Compound & System & Method & Remark & Electron injection barrier at the electrode from which the polarization points away [eV] & Electron Schottky barrier height with polarization pointing toward the interface [eV] & Hole barrier height for polarization directed away from the interface [eV] & Hole SBH at the interface on the head side of the polarization vector [eV] \\
\hline
zero-bias MIM junction of FE Hf₀.₅Zr₀.₅O₂(001) (Pca2_1) with W(110) on both sides & 8 cation planes thick, ordered alloy, bcc W strained to fit the film, abrupt single-domain model, polarization counted from cubic fluorite, with 1/2 O removed for each outermost cation at its top interface, polarized toward the top interface & LDA on r2SCAN+rVV10 geometries & the same calculation in HSE06 missed its lab check & 1.24 & 0.81 & 2.76 & 3.19 \\
a shorted capacitor of polar (Pca21) Hf0.5Zr0.5O2 (001) between Ti-ended TiN(111) electrodes & 8 cation planes thick, ordered alloy, rock-salt TiN strained to fit the film, abrupt single-domain model, polarization counted from cubic fluorite, with 1 O added for each outermost cation at its top interface, polarized toward the top interface & PBEsol with a finer k-mesh on r2SCAN+rVV10 geometries & the same calculation in HSE06 missed its lab check; a band edge is near the Fermi level in r2SCAN+rVV10, so carriers may spill into the film & 0.74 & 0.26 & 3.31 & 3.78 \\
wurtzite-type ZnO(0001) capacitor with Si-terminated NiSi₂(111) electrodes at zero bias & single-domain ferroelectric 8 cation planes thick, misfit taken up by straining fluorite-type NiSi₂, abrupt interfaces & RPBE on r2SCAN+rVV10 geometries & the same calculation in HSE06 missed its lab check; carriers spilled into the film in r2SCAN+rVV10, so barriers and fields reflect a pinned band edge, not the interface & -0.72 & -0.14 & 1.63 & 1.05 \\
FE PbTiO₃ (tetragonal, P4mm, (001) orientation) between the Ru-terminated faces of two RuAl(001) electrodes shorted together & tFE = 17 cation layers, PbO-terminated, RuAl (CsCl type) strained to the FE lattice, sharp interfaces, single domain & r2SCAN+rVV10 & the same calculation in HSE06 missed its lab check; the electrode is strained by up to 8.0% & 0.40 & 0.59 & 1.66 & 1.47 \\
a shorted capacitor of wurtzite AlN (0001) between Al(110) electrodes & 8 cation planes thick, fcc Al strained to fit the film, abrupt single-domain model & RPBE on r2SCAN+rVV10 geometries & the same calculation in HSE06 missed its lab check & 2.08 & 2.12 & 2.26 & 2.22 \\
a shorted capacitor of polar (Pca21) Hf0.5Zr0.5O2 (001) between Mo(110) electrodes & 8 cation planes thick, ordered alloy, bcc Mo strained to fit the film, abrupt single-domain model, polarization counted from cubic fluorite & RPBE on r2SCAN+rVV10 geometries & the same calculation in HSE06 missed its lab check & 1.45 & 1.24 & 2.71 & 2.91 \\
short-circuited Pt(111)/wurtzite Al₀.₆₇Sc₀.₃₃N(0001)/Pt(111) capacitor & 8 cation planes thick, ordered alloy with zigzag chains of the rarer cation, fcc Pt strained to fit the film, abrupt single-domain model, with 1/3 N removed and 1/3 O added for each outermost cation at its top interface, polarized away from the top interface & LDA on r2SCAN+rVV10 geometries & the same calculation in HSE06 missed its lab check & 1.67 & 1.82 & 1.15 & 1.00 \\
shorted HfO₂-based FeCAP (Pca21 phase, (001) orientation) with NiSi₂(001) electrodes terminated by silicon & 8 cation layers thick, fluorite-type NiSi₂ strained to match the film, abrupt interfaces, single domain, polarization relative to cubic fluorite & PBEsol on r2SCAN+rVV10 geometries & the same calculation in HSE06 missed its lab check; the electrode is strained by up to 6.7%; an electrode reconstructed & 1.52 & 1.35 & 2.83 & 3.01 \\
zero-bias MIM junction of FE Hf₀.₅Zr₀.₅O₂(111) (Pca2_1) with Ru(0001) on both sides & 6 cation layers, ordered alloy, hcp Ru strained to match the film, abrupt interfaces, single domain, P referenced to cubic fluorite, 1/2 extra N per outermost cation at the top interface, P pointing toward that interface & TASK on r2SCAN+rVV10 geometries & the same calculation in HSE06 missed its lab check & 2.24 & 2.56 & 3.09 & 2.77 \\
short-circuited Al(111)/ZrO₂(111)/Al(111) capacitor with the film in the ferroelectric Pca2_1 phase & MFM stack with abrupt interfaces, single-domain FE of 6 cation layers, FCC aluminum strained to the FE lattice, P counted from nonpolar cubic fluorite & PBEsol on r2SCAN+rVV10 geometries & the same calculation in HSE06 missed its lab check & 0.68 & 0.79 & 3.16 & 3.05 \\
shorted SrRuO₃(001)/BaTiO₃(001)/SrRuO₃(001) MFM stack (tetragonal P4mm ferroelectric, RuO₂ electrode termination) & BaO-terminated film of 25 cation planes, cubic perovskite SrRuO₃ electrodes coherently strained to the film, sharp interfaces, monodomain & r2SCAN+rVV10 & the same calculation in HSE06 missed its lab check; sensitive to spin; a band edge is near the Fermi level in r2SCAN+rVV10, so carriers may spill into the film & 1.14 & 0.23 & 1.07 & 1.98 \\
a shorted capacitor of tetragonal (P4mm) PbTiO3 (001) between V(001) electrodes & 16 cation planes thick, ending in TiO2 below and PbO above, bcc V strained to fit the film, abrupt single-domain model, polarized toward the top interface & spin-polarized r2SCAN+rVV10 on geometries relaxed without spin & the same calculation in HSE06 missed its lab check; the electrode is strained by up to 7.9%; carriers spilled into the film in r2SCAN+rVV10, so barriers and fields reflect a pinned band edge, not the interface & -0.05 & 0.05 & 2.12 & 2.02 \\
MFM capacitor of tetragonal (P4mm) PbTiO₃ (001) with its TiN(001) top and bottom electrodes shorted & 16 cation planes thick, ending in TiO2 below and PbO above, rock-salt TiN strained to fit the film, abrupt single-domain model, polarized away from the top interface & HSE06 band edges on the r2SCAN+rVV10 line-up & this method missed its lab check; the electrode is strained by up to 8.1%; sensitive to the k-mesh; carriers spilled into the film in r2SCAN+rVV10, so barriers and fields reflect a pinned band edge, not the interface & 0.36 & 0.17 & 2.53 & 2.72 \\
a shorted capacitor of tetragonal (P4mm) PbZr0.5Ti0.5O3 (001) between O-ended RuO2(101) electrodes & 11 cation planes thick, ending in PbO, ordered alloy, rutile RuO2 strained to fit the film, single domain & PBEsol with a finer k-mesh on r2SCAN+rVV10 geometries & the same calculation in HSE06 missed its lab check; the electrode is strained by up to 5.5%; an interface reacted & 1.57 & 0.83 & 0.83 & 1.58 \\
a shorted capacitor of polar (Pca21) Hf0.5Zr0.5O2 (001) between Zr(0001) electrodes & 8 cation planes thick, ordered alloy, hcp Zr strained to fit the film, abrupt single-domain model, polarization counted from cubic fluorite & TASK on r2SCAN+rVV10 geometries & the same calculation in HSE06 missed its lab check; the electrode is strained by up to 6.6%; an electrode reconstructed & 1.18 & 1.59 & 4.16 & 3.74 \\
a shorted capacitor of tetragonal (P4mm) PbTiO3 (001) between Pt(001) electrodes & 9 cation planes thick, ending in PbO, fcc Pt strained to fit the film, abrupt single-domain model & PBEsol with a finer k-mesh on r2SCAN+rVV10 geometries & the same calculation in HSE06 missed its lab check; the film is so thin that its interfaces distort its middle & 1.08 & 0.82 & 0.59 & 0.85 \\
short-circuited Rh(111)/ZrO₂(111)/Rh(111) capacitor with the film in the ferroelectric Pca2_1 phase & MFM stack with abrupt interfaces, single-domain FE of 6 cation layers, FCC rhodium strained to the FE lattice, P counted from nonpolar cubic fluorite & LDA on r2SCAN+rVV10 geometries & the same calculation in HSE06 missed its lab check & 1.59 & 1.69 & 2.19 & 2.08 \\
WZ AlN(0001) between (0001)-oriented ruthenium plates with no voltage across them & 6 cation planes thick, hcp Ru strained to fit the film, abrupt single-domain model & PBEsol with a finer k-mesh on r2SCAN+rVV10 geometries & the same calculation in HSE06 missed its lab check; the film is so thin that its interfaces distort its middle; sensitive to the k-mesh & 2.57 & 2.70 & 1.65 & 1.52 \\
wurtzite-type AlN(0001) capacitor with Si-terminated NiSi₂(111) electrodes at zero bias & single-domain ferroelectric 8 cation planes thick, misfit taken up by straining fluorite-type NiSi₂, abrupt interfaces & r2SCAN+rVV10 & the same calculation in HSE06 missed its lab check; the electrode is strained by up to 5.8%; an electrode reconstructed & 1.84 & 2.86 & 3.11 & 2.09 \\
a shorted capacitor of wurtzite GaN (0001) between W-ended WN(0001) electrodes & 8 cation planes thick, NiAs-type WN strained to fit the film, single domain & HSE06 band edges on the r2SCAN+rVV10 line-up & this method missed its lab check; an interface reacted; carriers spilled into the film in r2SCAN+rVV10, so barriers and fields reflect a pinned band edge, not the interface; in GaN, electron barriers came out too high and hole barriers too low & -0.02 & 0.64 & 3.25 & 2.60 \\
a shorted capacitor of tetragonal (P4mm) PbTiO3 (001) between SrO-ended SrRuO3(001) electrodes & 17 cation planes thick, ending in TiO2, cubic perovskite SrRuO3 strained to fit the film, abrupt single-domain model, with Al in place of all the outermost cations at its top interface, polarized toward the top interface, reached by spontaneous reversal from the opposite polarity & PBEsol with a finer k-mesh on r2SCAN+rVV10 geometries & the same calculation in HSE06 missed its lab check; sensitive to spin; carriers spilled into the film in r2SCAN+rVV10, so barriers and fields reflect a pinned band edge, not the interface & 1.63 & 0.76 & 0.03 & 0.90 \\
wurtzite-type GaN(0001) capacitor with C-terminated TiC(111) electrodes at zero bias & 8 cation layers thick, rock-salt TiC strained to match the film, single domain & r2SCAN+rVV10 & the same calculation in HSE06 missed its lab check; an interface reacted; a band edge is near the Fermi level in r2SCAN+rVV10, so carriers may spill into the film; in GaN, electron barriers came out too high and hole barriers too low & 0.28 & 1.94 & 2.00 & 0.34 \\
short-circuited Al(111)/wurtzite Al₀.₆₇Sc₀.₃₃N(0001)/Al(111) capacitor & 8 cation planes thick, ordered alloy with zigzag chains of the rarer cation, fcc Al strained to fit the film, abrupt single-domain model, with 1/3 N removed for each outermost cation at its top interface, polarized toward the top interface & RPBE on r2SCAN+rVV10 geometries & the same calculation in HSE06 missed its lab check; an electrode reconstructed & 0.75 & 0.42 & 2.14 & 2.46 \\
wurtzite-type Al₀.₆₇Sc₀.₃₃N(0001) capacitor with Ta-terminated TaC(111) electrodes at zero bias & tFE = 8 cation layers, ordered alloy (minority-cation zigzag chains), B1-TaC strained to match the FE, single domain, abrupt electrode/FE interfaces & self-consistent HSE06 on r2SCAN+rVV10 geometries & the same calculation in HSE06 missed its lab check; carriers spilled into the film in r2SCAN+rVV10, so barriers and fields reflect a pinned band edge, not the interface; a hybrid is unreliable in the metal & 1.28 & -0.14 & 2.55 & 3.97 \\